| compound | system | method | remark | result |
|---|---|---|---|---|
| ZnO | iron at the zinc position (Fe_{Zn}), most stable geometry for each charge state | HSEsol | not checked against measurements | relaxation volume for q = +1, EF at the VBM 2.0 Å3; relaxation volume of the defect with charge +1, electron chemical potential at the CBM 4.4 Å3; dE_f/dε_∥ ((001) biaxial strain, tension positive, charge state +1, EF = E_VBM) -37 meV/%; strain coefficient of the formation energy for uniaxial stress along [100], tension positive, charge state q = +1, EF = VBM -10 meV/% |
| polar orthorhombic (Pca21) ZrO2 with Sc on 6.25% of the cation sites and Mo on 3.12% of the cation sites | stress-free, one quasi-random Zr29Sc2MoO64 cell, single domain, axis 1 the long one and 3 along the polarization as counted from fluorite | DFT (LDA) | not checked against measurements | d33 piezoelectric coefficient -3.6 pm/V; d31 piezoelectric coefficient -1.8 pm/V; d32 piezoelectric coefficient -2.9 pm/V; d15 piezoelectric coefficient -2.7 pm/V; d24 piezoelectric coefficient 9.4 pm/V; clamped-film piezoelectric coefficient d33,f along c -5.18 pm/V |